SevenNet-0 (machine-learned potential) gives a neutral Cu monovacancy in La2AgCuSb4 in P-4m2 (32-atom cell, chemical potentials of the pure elements) a defect formation enthalpy ΔHf of 0.3 eV. HSE06 predicts that the (010) facet of ScCu2InO4 in C2/m (6.4-Å-thick slab) has an EA of 3.1 eV. PET-OMat-S (machine-learned potential) predicts that the (100) facet of NaAu2CdGe2 in Imm2 (8.6-Å-thick slab) has a surface energy per unit area of 0.5 J m⁻². PBEsol predicts that ordered Hf0.8Zr0.2N in Cm has a length of lattice vector a of 5.971 angstrom, a b-axis length of 3.448 angstrom and a lattice parameter c of 14.20 angstrom. LDA predicts that a neutral Ge monovacancy in GeSi2O6 in C2 (36-atom cell, chemical potentials of the pure elements) (remark: doubtful: it includes the strain energy of another functional's geometry) has a defect formation enthalpy ΔHf of 13.1 eV. r²SCAN gives Zr incorporated on the Hf sublattice in Hf2CSn MAX phase (with 6.25% zirconium) an average of the 3 shortest interatomic distances from the doping site of 2.314 angstrom. LDA predicts that the (0001) facet of β-trisilicon tetranitride (7.3-Å-thick slab) has an EA of 4.4 eV. When Si3N4 (amorphous) is measured, the electron affinity is 2 eV. PET-MAD-S 1.6 (machine-learned potential) predicts that Al substituting for Sn in PbSnSSe in R3m (1 in 7) has a substitution energy E_sub of -0.7 eV.